DFT results

| Formula | Case | Theory | Remark | Result |
|---|---|---|---|---|
| a parallel bilayer of GaS on H-MoTe2 in AbA AbbA stacking | sites lettered from the bottom, anions in capitals, strained to a common lattice | HSE06-D3(BJ) on r2SCAN+rVV10 geometries | not checked against measurements; sensitive to the layer spacing, which this method didn't relax | energy relative to AbA BccB stacking 126.92 meV per unit cell |
| bilayer of GaSe-type Ga2SSe (Se-Ga-Ga-S from the bottom) on H-MoTe2 midway between AbA BccB and AbA CaaC stacking | bottom-up stacking notation, uppercase anions, strained into a commensurate 1×1 cell | DFT (LDA) | not checked against measurements | energy relative to AbA BccB stacking 22.59 meV per unit cell; interlayer spacing d (between the facing atomic planes) 3.384 Å; electrostatic potential difference (vacuum above minus vacuum below) -178.1 mV |